Q: What does PBE give for a neutral Ge vacancy (site 1 of 6) in SnSi5Ge6 [P3m1] (36-atom cell) (remark: doubtful)?
A: The net magnetic moment of the simulation cell (spin only) is 0.466 μB and the largest local magnetic moment (spin contribution) is 0.194 μB.

Task: estimate the PBE+D3 result for Cd_Ga in InGaSe₂ [No. 187] (1 in 8) (remark: doubtful).
Answer: net magnetic moment of the simulation cell (spin only) 0.000 μB and largest local magnetic moment (spin contribution) 0.000 μB

Q: What does PBEsol give for V_As (q = 0) (next to 4 Ga) in Ga₃Al₂P₂As₃ [No. 8] (30-atom cell) (remark: doubtful)?
A: The net magnetic moment of the simulation cell (spin only) is 0.109 μB and the largest local magnetic moment (spin contribution) is 0.012 μB.

Q: What does PBEsol give for Si substituting for Sb in BaSb2O6 [P-31m] (1 in 6)?
A: The net magnetic moment of the simulation cell (spin only) is 1 μB and the largest local magnetic moment (spin contribution) is 0.132 μB.

Task: estimate the r2SCAN result for V_Hf (q = 0) in anatase hafnia (30-atom cell).
Answer: net magnetic moment of the simulation cell (spin only) 4 μB and largest local magnetic moment (spin contribution) 0.625 μB

Q: What does PBE give for C_N (site 4 of 4) in GaAl₃N₄ [No. 156] (under +3% of biaxial strain in the (0001) plane, 25% C) (remark: doubtful)?
A: The net magnetic moment of the simulation cell (spin only) is 0.221 μB and the largest local magnetic moment (spin contribution) is 0.100 μB.

Task: estimate the PBEsol result for V_Sc (q = 0) (site 3 of 3) in Sc₂AlN₃ [No. 10] (24-atom cell) (remark: doubtful).
Answer: net magnetic moment of the simulation cell (spin only) 0.410 μB and largest local magnetic moment (spin contribution) 0.198 μB

Q: What does PBE+D3(BJ) give for V_Ti (q = 0) in ZrTiS₄ [No. 164] (24-atom cell) (remark: doubtful: the moment doesn't fit the electron count, so bands are partly filled on this k-mesh)?
A: The net magnetic moment of the simulation cell (spin only) is 1.627 μB and the largest local magnetic moment (spin contribution) is 0.182 μB.

Task: estimate the LDA result for Cd_In in NaInF₄ [No. 166] (1 in 4) (remark: doubtful: a missing or small moment may come from starting with too little spin, or none).
Answer: net magnetic moment of the simulation cell (spin only) 0.000 μB and largest local magnetic moment (spin contribution) 0.000 μB

Task: estimate the PBEsol result for C_N (site 2 of 4) in Ge₃Si₃N₈ [No. 5] (1 in 16).
Answer: net magnetic moment of the simulation cell (spin only) 0.999 μB and largest local magnetic moment (spin contribution) 0.342 μB

Q: What does PBEsol give for O_N in Ga₄NPAs₂ [No. 82] (1 in 4) (remark: doubtful)?
A: The net magnetic moment of the simulation cell (spin only) is 0.327 μB and the largest local magnetic moment (spin contribution) is 0.018 μB.

Task: estimate the r2SCAN result for V_Cd (q = 0) (site 1 of 3) in Cd₃HgS₃Se [No. 156] (32-atom cell) (remark: doubtful: the moment doesn't fit the electron count, so bands are partly filled on this k-mesh).
Answer: net magnetic moment of the simulation cell (spin only) 1.104 μB and largest local magnetic moment (spin contribution) 0.221 μB

Q: What does vdW-DF-cx give for Cu substituting for Mg in MgZnO2 [P-6m2] (1 in 8)?
A: The net magnetic moment of the simulation cell (spin only) is 1 μB and the largest local magnetic moment (spin contribution) is 0.576 μB.

Q: What does PBE give for Bi_Zr in PZT 50/50 (Pb₂ZrTiO₆) [No. 99] (1 in 4)?
A: The net magnetic moment of the simulation cell (spin only) is 1 μB and the largest local magnetic moment (spin contribution) is 0.287 μB.

Task: estimate the LDA result for In substituting for Mo in WMoSSe3 [P3m1] (1 in 4) (remark: doubtful).
Answer: net magnetic moment of the simulation cell (spin only) 0.003 μB and largest local magnetic moment (spin contribution) 0.000 μB

Task: estimate the r2SCAN result for a neutral As vacancy in Al3PAs2 [I-4m2] (54-atom cell).
Answer: net magnetic moment of the simulation cell (spin only) 0.926 μB and largest local magnetic moment (spin contribution) 0.045 μB

Q: What does PBEsol give for Cd_In in InGaAlP₃ [No. 156] (1 in 4) (remark: doubtful: the moment doesn't fit the electron count, so bands are partly filled on this k-mesh)?
A: The net magnetic moment of the simulation cell (spin only) is 0.592 μB and the largest local magnetic moment (spin contribution) is 0.066 μB.

Task: estimate the HSE06 result for Al_Sn (next to 3 S and 3 Se) in TiSn₂S₄Se₂ [No. 156] (12.5% Al) (remark: doubtful).
Answer: net magnetic moment of the simulation cell (spin only) 0.000 μB and largest local magnetic moment (spin contribution) 0.000 μB

Q: What does PBE give for Sn_Ta in tantala (Ta₂O₅) [No. 65] (1 in 8) (remark: doubtful)?
A: The net magnetic moment of the simulation cell (spin only) is 0.173 μB and the largest local magnetic moment (spin contribution) is 0.016 μB.

Task: estimate the HSE06 result for V_Ga (q = 0) (site 3 of 3) in Ga₃AlP₂As₂ [No. 156] (32-atom cell) (remark: doubtful).
Answer: net magnetic moment of the simulation cell (spin only) 0.000 μB and largest local magnetic moment (spin contribution) 0.000 μB

Task: estimate the LDA result for N_O (site 2 of 5) in monoclinic scandia (1 in 18).
Answer: net magnetic moment of the simulation cell (spin only) 1 μB and largest local magnetic moment (spin contribution) 0.696 μB

Q: What does LDA give for P_S (next to 3 Mo) in SnMoS₄ [No. 187] (1 in 16) (remark: doubtful)?
A: The net magnetic moment of the simulation cell (spin only) is 0.003 μB and the largest local magnetic moment (spin contribution) is 0.000 μB.

Task: estimate the LDA result for O_N (site 2 of 2) in β-silicon nitride (1 in 16) (remark: doubtful).
Answer: net magnetic moment of the simulation cell (spin only) 0.000 μB and largest local magnetic moment (spin contribution) 0.000 μB

Q: What does r2SCAN give for Sn_As in Mg₃AsSb [No. 6] (1 in 6) (remark: doubtful: the moment doesn't fit the electron count, so bands are partly filled on this k-mesh)?
A: The net magnetic moment of the simulation cell (spin only) is 0.778 μB and the largest local magnetic moment (spin contribution) is 0.288 μB.

Q: What does PBE give for a neutral Ga vacancy (site 1 of 2) in InGa4P5 [Imm2] (30-atom cell)?
A: The net magnetic moment of the simulation cell (spin only) is 1.088 μB and the largest local magnetic moment (spin contribution) is 0.147 μB.

Task: estimate the vdW-DF2 result for Mo_Te (q = 0) (next to 3 W) in WMoSe₂Te₂ [No. 156] (24-atom cell).
Answer: net magnetic moment of the simulation cell (spin only) 2 μB and largest local magnetic moment (spin contribution) 1.257 μB

Task: estimate the r2SCAN result for Au_Pt in Cs₂PtC₂ [No. 164] (1 in 6) (remark: doubtful).
Answer: net magnetic moment of the simulation cell (spin only) 0.993 μB

Task: estimate the PBE result for Sr_Na in sulfohalite (Na₆S₂O₈FCl) (1 in 12) (remark: doubtful).
Answer: net magnetic moment of the simulation cell (spin only) 0.210 μB and largest local magnetic moment (spin contribution) 0.072 μB

Q: What does r2SCAN give for a neutral O vacancy in MgCuO3 [R-3] (40-atom cell)?
A: The net magnetic moment of the simulation cell (spin only) is 8 μB and the largest local magnetic moment (spin contribution) is 0.738 μB.

Q: What does r2SCAN give for Al_Zn (site 1 of 4) in MnZn₄Se₅ [No. 8] (1 in 12)?
A: The net magnetic moment of the simulation cell (spin only) is 14 μB and the largest local magnetic moment (spin contribution) is 4.159 μB.

Task: estimate the LDA result for Teᵢ (q = 0) in 2H-molybdenum ditelluride (24-atom cell) (remark: doubtful).
Answer: net magnetic moment of the simulation cell (spin only) 0.002 μB and largest local magnetic moment (spin contribution) 0.000 μB

Task: estimate the r2SCAN result for Al_Ge in GeSi₅ [No. 10] (1 in 4) (remark: doubtful).
Answer: net magnetic moment of the simulation cell (spin only) 0.330 μB and largest local magnetic moment (spin contribution) 0.022 μB